Computed values

LDA run on monoclinic (P21/c) ZrO2 with La on 6.25% of the cation sites, Ga on 6.25% of the cation sites and compensating vacancies on 3.12% of the O sites, stress-free, one quasi-random Zr28La2Ga2O62 cell finished: mean static relative permittivity at constant strain = 21.6, smallest principal component of the clamped static dielectric tensor = 18.1, intermediate principal static dielectric constant (strain-clamped) = 22.5, highest principal component of the static clamped-strain permittivity = 24.2